First-principles data

crystal  system  method  remark  result
(100)-oriented Si₀.₅Ge₀.₅ with a 2×1 surface whose dimer atoms each carry one H  etch step (*Ge)2(*SiH)Ge• + F2(g) → (*Ge)2(*SiH)GeF + F(g) (the dangling bond taking F from F2), 1.22 nm² cell  RPBE//r2SCAN+rVV10  not checked against measurements; one random arrangement of the alloy; other bonds change too  reaction energy (from the separated reactants to the separated products) -2.74 eV; reaction energy (from the separated reactants to the adsorbed products, before desorption) -6.19 eV; desorption energy of the gaseous product 3.45 eV
amorphous gallium-zinc oxide (1:2 Ga:Zn)  O atom (bonded to 4 Zn; 3.10 Å from the defect) at an O vacancy holding one H (charge +1; as H on metal; the missing O was bonded to 4 Zn; nearest metals Zn at 1.7 Å, Zn at 1.9 Å, Zn at 2.1 Å, Zn at 2.4 Å and Zn at 3.4 Å)  r2SCAN  not checked against measurements; a learned potential made the glass; without the cell's charged background, about 0.2 eV higher per unit of positive charge; with the core hole its sign may differ  initial-state O 1s binding-energy shift (relative to its element's mean in the defect-free film) 0.85 eV; initial-state O 1s binding-energy shift (relative to the same atom without the defect) 0.04 eV
the reactant complex of the gas-phase oxidative addition IrCp(CO) + Cl2 → IrCpCl2(CO)  triplet  r2SCAN-D4//ωB97X-D3(BJ)  not checked against measurements; strong spin-orbit coupling is left out  enthalpy at 298 K relative to the separated reactants -3.6 kJ/mol
a shorted capacitor of tetragonal (P4mm) PbZr0.5Ti0.5O3 (001) between Ir(001) electrodes  16 cation planes thick, ending in (Zr,Ti)O2 below and PbO above, ordered alloy, fcc Ir strained to fit the film, abrupt single-domain model, polarized toward the top interface, planes counted from the interface that the polarization points away from  r2SCAN+rVV10  not checked against measurements  out-of-plane polar cation-anion offset in cation plane 1 0.31 Å; out-of-plane polar cation-anion offset in cation plane 2 0.48 Å; out-of-plane polar cation-anion offset in cation plane 3 0.37 Å; out-of-plane polar cation-anion offset in cation plane 4 0.50 Å; out-of-plane polar cation-anion offset in cation plane 5 0.37 Å; out-of-plane polar cation-anion offset in cation plane 6 0.50 Å